amorphous HfO2 with 6.7 OH/nm², tetrakis(dimethylamido)hafnium adsorbed on a full inhibitor layer of imidazole (bound by imidazole + OH* → C3H3N2* + H2O; 3.3 per nm²), less one molecule per cell,, 1.19 nm² cell, gas at 10 Pa / transition-state theory on optB88-vdW//r2SCAN+rVV10 (remark: not checked against measurements; a better pose may have been missed; one patch of a glass that a learned potential made; with estimated vibrations) / log10 of the equilibrium fractional coverage of the molecular (non-dissociated) precursor state at 250 °C, ignoring its reactions: -1.4
bare W(110) surface, (cyclopentadienyl)tris(dimethylamido)zirconium adsorbed on a full inhibitor layer of (dimethylamino)trimethylsilane (bound by SiMe3(NMe2) → SiC5H14N* + ½ H2; 2.0 per nm²), less one molecule per cell,, 1.48 nm² cell, gas at 10 Pa / transition-state theory on optB88-vdW//r2SCAN+rVV10 (remark: not checked against measurements; with estimated vibrations) / log10 of the equilibrium fractional coverage of the molecular (non-dissociated) precursor state at 250 °C, ignoring its reactions: -2.0
bare Ru(0001), bis(cyclopentadienyl)cobalt adsorbed on a full inhibitor layer of bis(dimethylamino)dimethylsilane (bound by SiMe2(NMe2)2 → SiC6H17N2* + ½ H2; 1.9 per nm²), 1.57 nm² cell, gas at 10 Pa / transition-state theory on optB88-vdW//r2SCAN+rVV10 (remark: not checked against measurements; with estimated vibrations) / log10 of the equilibrium fractional coverage of the molecular (non-dissociated) precursor state at 250 °C, ignoring its reactions: -5.1
amorphous SiO2 with 4.1 OH/nm², H2 adsorbed on a full inhibitor layer of butyl(dimethylamino)dimethylsilane (bound by SiMe2(nBu)(NMe2) + H* → SiC6H15* + C2H7N; 2.1 per nm²), 1.45 nm² cell, gas at 10 Pa / transition-state theory on HSE06-D3(BJ)//r2SCAN+rVV10 (remark: r2SCAN+rVV10 missed its lab check on layers' densities and losses; one patch of a glass that a learned potential made; the slab has a lower form) / log10 of the equilibrium fractional coverage of the molecular (non-dissociated) precursor state at 250 °C, ignoring its reactions: -9.4
bare Cu(111) surface, (cyclopentadienyl)tris(dimethylamido)hafnium adsorbed on a full inhibitor layer of thiophene (bound by thiophene → C4H3S* + ½ H2; 4.7 per nm²), 1.48 nm² cell, gas at 10 Pa / transition-state theory on optB88-vdW//r2SCAN+rVV10 (remark: not checked against measurements; with estimated vibrations) / log10 of the equilibrium fractional coverage of the molecular (non-dissociated) precursor state at 250 °C, ignoring its reactions: -8.2
amorphous MoO3 with 4.1 OH per nm² (a model of molybdenum's native oxide), tricarbonyl(trimethylenemethane)ruthenium adsorbed on a full inhibitor layer of butanethiol (bound by BuSH + OH* → C4H9S* + H2O; 4.1 per nm²), less one molecule per cell,, 1.46 nm² cell, gas at 10 Pa / transition-state theory on optB88-vdW//r2SCAN+rVV10 (remark: not checked against measurements; one patch of a glass that a learned potential made; with estimated vibrations) / log10 of the equilibrium fractional coverage of the molecular (non-dissociated) precursor state at 250 °C, ignoring its reactions: -4.3
clean TiN(100), MoO2Cl2 adsorbed on a full inhibitor layer of benzaldehyde (bound by benzaldehyde → benzaldehyde*; 2.2 per nm²), less one molecule per cell,, 1.78 nm² cell, gas at 10 Pa / transition-state theory on optB88-vdW//r2SCAN+rVV10 (remark: not checked against measurements; with estimated vibrations) / log10 of the equilibrium fractional coverage of the molecular (non-dissociated) precursor state at 400 °C, ignoring its reactions: 0.0
bare Rh(111) surface, tricarbonyl(trimethylenemethane)ruthenium adsorbed on a full inhibitor layer of aniline (bound by aniline → C6H6N* + ½ H2; 3.0 per nm²), 0.99 nm² cell, gas at 10 Pa / transition-state theory on r2SCAN+rVV10 (remark: not checked against measurements; r2SCAN+rVV10's magnetism here may be an artefact; with estimated vibrations) / log10 of the equilibrium fractional coverage of the molecular (non-dissociated) precursor state at 250 °C, ignoring its reactions: -6.8
F/NH-terminated amorphous Si3N4 (4.3 F nm⁻², 4.3 NH nm⁻²), bis(ethylbenzene)molybdenum adsorbed, 1.16 nm² cell, gas at 10 Pa / transition-state theory on HSE06-D3(BJ)//r2SCAN+rVV10 (remark: not checked against measurements; a structure isn't fully relaxed; crowded by its periodic images; one patch of a glass that a learned potential made; the slab has a lower form) / log10 of the equilibrium fractional coverage of the molecular (non-dissociated) precursor state at 250 °C, ignoring its reactions: -4.2
hexagonal La2O3(0001) surface with a hydroxyl density of 10.0 OH/nm², bis(ethylcyclopentadienyl)ruthenium adsorbed, 1.20 nm² cell, gas at 10 Pa / transition-state theory on r2SCAN+rVV10 (remark: not checked against measurements; the slab has a lower form; the surface has many forms, and lower ones may exist) / log10 of the equilibrium fractional coverage of the molecular (non-dissociated) precursor state at 250 °C, ignoring its reactions: -5.0
a-TiO2 with 4.1 OH nm⁻², bearing O-Ru(C5H5)(CO)2* from O-H* + CpRu(CO)2Et → O-Ru(C5H5)(CO)2* + C2H6, H2 adsorbed, 1.46 nm² cell, gas at 10 Pa / transition-state theory on optB88-vdW//r2SCAN+rVV10 (remark: not checked against measurements; one patch of a glass that a learned potential made) / log10 of the equilibrium fractional coverage of the molecular (non-dissociated) precursor state at 250 °C, ignoring its reactions: -7.7
bare Co(0001) surface, (1-ethyl-1,4-cyclohexadiene)(ethylbenzene)ruthenium adsorbed, 1.47 nm² cell, gas at 10 Pa / transition-state theory on rev-vdW-DF2//r2SCAN+rVV10 (remark: this method missed its lab check on desorption; the adsorbed molecule has a nearly broken bond) / log10 of the equilibrium fractional coverage of the molecular (non-dissociated) precursor state at 250 °C, ignoring its reactions: 0.0
bare Mo(110) surface, MoCl5 adsorbed on a full inhibitor layer of benzoic acid (bound by PhCOOH → C7H5O2* + ½ H2; 2.0 per nm²), 1.54 nm² cell, gas at 10 Pa / transition-state theory on rev-vdW-DF2//r2SCAN+rVV10 (remark: not checked against measurements; with estimated vibrations) / log10 of the equilibrium fractional coverage of the molecular (non-dissociated) precursor state at 400 °C, ignoring its reactions: -0.5
Si(100)-(2×1), with one OH and one H on each dimer, and every OH on the same side of the row, MoCl5 adsorbed, 1.18 nm² cell, gas at 10 Pa / transition-state theory on r2SCAN+rVV10 (remark: not checked against measurements; a lower, reacted state exists; includes a surface proton's move) / log10 of the equilibrium fractional coverage of the molecular (non-dissociated) precursor state at 250 °C, ignoring its reactions: -0.1
amorphous Al2O3 with 7.2 OH per nm², MoCl5 adsorbed on a full inhibitor layer of phenylphosphonic acid (bound by PhPO3H2 + OH* → PC6H6O3* + H2O; 3.6 per nm²), 1.11 nm² cell, gas at 10 Pa / transition-state theory on r2SCAN+rVV10 (remark: not checked against measurements; one patch of a glass that a learned potential made; the slab has a lower form; with estimated vibrations) / log10 of the equilibrium fractional coverage of the molecular (non-dissociated) precursor state at 400 °C, ignoring its reactions: -6.4
rutile SnO2(110) with 4.7 nm⁻² terminal OH and 4.7 nm⁻² bridging OH, MoO2Cl2 adsorbed on a full inhibitor layer of (dimethylamino)trimethylsilane (bound by SiMe3(NMe2) + H* → SiC3H9* + C2H7N; 2.3 per nm²), 1.29 nm² cell, gas at 10 Pa / transition-state theory on optB88-vdW//r2SCAN+rVV10 (remark: not checked against measurements; sensitive to the slab's thickness; with estimated vibrations) / log10 of the equilibrium fractional coverage of the molecular (non-dissociated) precursor state at 400 °C, ignoring its reactions: -10.3